amorphous In-Ga-Zn oxide (In:Ga:Zn = 2:2:1), In atom (bonded to 5 O; 3.27 Å from the defect) at interstitial H (charge -1; as a hydroxyl; nearest metals Zn at 2.5 Å, In at 2.7 Å, Zn at 2.7 Å, In at 3.0 Å and Ga at 3.1 Å)
functional: r2SCAN
remark: such values missed their lab check, which had only other elements; a learned potential made the glass; metals trap two of the electrons, and in HSE06 such forms are almost never as stable as charge +1
¹¹⁵In C_Q: 127 MHz
asymmetry parameter η of the electric field gradient tensor: 0.48

amorphous InGaZnO_x (In/Ga/Zn molar ratio 2/1/1), In atom (bonded to 5 O; to 6 O without the defect; 2.42 Å from the defect) at an O vacancy (charge +2; the missing O was bonded to 3 In and 1 Zn; nearest metals In at 2.2 Å, In at 2.2 Å, In at 2.4 Å, Zn at 2.9 Å and In at 3.6 Å)
functional: r2SCAN
remark: such values missed their lab check, which had only other elements; a learned potential made the glass; includes a lasting rearrangement of the glass
¹¹⁵In C_Q: 323 MHz
asymmetry parameter η of the electric field gradient tensor: 0.49

amorphous InGaZnO_x (In/Ga/Zn molar ratio 5/1/6), In atom (bonded to 5 O; to 6 O without the defect; 3.45 Å from the defect) at an O vacancy (charge 0; the missing O was bonded to 1 In, 1 Ga and 1 Zn; nearest metals Zn at 1.5 Å, Ga at 1.7 Å, In at 2.7 Å, Zn at 3.2 Å and Zn at 3.4 Å)
functional: LAK on r2SCAN geometries
remark: such values missed their lab check, which had only other elements; a learned potential made the glass; it may ionize in a larger cell; the sign means little, as η is near 1
¹¹⁵In C_Q: 204 MHz

amorphous InZnO_x (In/Zn = 5/1), In atom (bonded to 5 O; 3.40 Å from the defect) at interstitial H (charge -1; as H on metal; nearest metals In at 1.9 Å, In at 2.3 Å, Zn at 2.6 Å, Zn at 2.9 Å and In at 3.2 Å)
functional: HSE06 on r2SCAN geometries
remark: such values missed their lab check, which had only other elements; a learned potential made the glass; usually not the lowest form at this charge
¹¹⁵In C_Q: -213 MHz

underdense amorphous InGaZnO₄ of density 4.75 g/cm³, In atom (bonded to 5 O; 3.44 Å from the defect) at interstitial H (charge +1; as a hydroxyl; nearest metals Zn at 2.5 Å, In at 2.6 Å, Ga at 2.6 Å, Zn at 2.6 Å and Zn at 2.8 Å)
functional: LAK on r2SCAN geometries
remark: such values missed their lab check, which had only other elements; a learned potential made the glass; includes a lasting rearrangement of the glass
¹¹⁵In C_Q: 361 MHz

amorphous InGaZnO_x (In/Ga/Zn molar ratio 1/3/6), In atom (bonded to 5 O at 2.07 to 2.22 Å), defect-free, quenched sample 3
functional: HSE06 on r2SCAN geometries
remark: such values missed their lab check, which had only other elements; a learned potential made the glass
¹¹⁵In C_Q: 275 MHz

amorphous In-Ga-Zn oxide (In:Ga:Zn = 10:1:1), In atom (with a share of the trapped electrons; neighbours O at 2.11, 2.23, 2.25 and 2.27 Å; nearest metal In at 2.83 Å; 3.62 Å from the defect) at interstitial H (charge -1; as a hydroxyl; nearest metals Ga at 2.4 Å, In at 2.8 Å, In at 3.0 Å, In at 3.1 Å and In at 3.1 Å)
functional: r2SCAN
remark: such values missed their lab check, which had only other elements; a learned potential made the glass; metals trap two of the electrons, and in HSE06 such forms are almost never as stable as charge +1; includes a lasting rearrangement of the glass; the sign means little, as η is near 1
¹¹⁵In C_Q: 161 MHz
asymmetry parameter η of the electric field gradient tensor: 0.92

amorphous In-Ga-Zn oxide (In:Ga:Zn = 1:1:2), In atom (bonded to 6 O; 2.44 Å from the defect) at an O vacancy (charge +2; the missing O was bonded to 2 In and 2 Zn; nearest metals Zn at 2.0 Å, In at 2.4 Å, In at 2.4 Å, Zn at 3.0 Å and Ga at 3.4 Å)
functional: LAK on r2SCAN geometries
remark: such values missed their lab check, which had only other elements; a learned potential made the glass; includes a lasting rearrangement of the glass
¹¹⁵In C_Q: -258 MHz

amorphous InZnO_x (In/Zn = 1/1), In atom (with a share of the trapped electrons; neighbours O at 2.04, 2.15, 2.29 and 2.29 Å; nearest metal Zn at 2.96 Å; 1.92 Å from the defect) at an O vacancy (charge 0; the missing O was bonded to 4 In; nearest metals In at 1.9 Å, In at 2.1 Å, In at 2.2 Å, In at 2.4 Å and Zn at 3.5 Å)
functional: LAK on r2SCAN geometries
remark: such values missed their lab check, which had only other elements; a learned potential made the glass; it may ionize in a larger cell
¹¹⁵In C_Q: -226 MHz
asymmetry parameter η of the electric field gradient tensor: 0.69

amorphous InGaO_x (In/Ga = 3/1), In atom (bonded to 5 O; to 6 O without the defect; 2.63 Å from the defect) at interstitial H (charge +1; as a hydroxyl; nearest metals In at 2.6 Å, In at 2.7 Å, In at 2.8 Å, In at 2.9 Å and In at 3.0 Å)
functional: r2SCAN
remark: such values missed their lab check, which had only other elements; a learned potential made the glass; includes a lasting rearrangement of the glass
¹¹⁵In C_Q: 223 MHz
asymmetry parameter η of the electric field gradient tensor: 0.70

amorphous InGaZnO_x (In/Ga/Zn molar ratio 2/3/1), In atom (bonded to 6 O; 2.87 Å from the defect) at interstitial H (charge -1; as a hydroxyl; nearest metals Ga at 2.5 Å, Ga at 2.6 Å, Ga at 2.6 Å, In at 2.9 Å and In at 2.9 Å)
functional: r2SCAN
remark: such values missed their lab check, which had only other elements; a learned potential made the glass; it may ionize in a larger cell; metals trap two of the electrons, and in HSE06 such forms are almost never as stable as charge +1; the sign means little, as η is near 1
¹¹⁵In C_Q: -151 MHz
asymmetry parameter η of the electric field gradient tensor: 0.96

amorphous In-Ga oxide (In:Ga = 1:5), In atom (bonded to 6 O; 2.50 Å from the defect) at interstitial H (charge -1; as a hydroxyl; nearest metals Ga at 2.5 Å, In at 2.5 Å, Ga at 2.5 Å, Ga at 2.8 Å and In at 2.9 Å)
functional: LAK on r2SCAN geometries
remark: such values missed their lab check, which had only other elements; a learned potential made the glass; metals trap two of the electrons, and in HSE06 such forms are almost never as stable as charge +1
¹¹⁵In C_Q: -403 MHz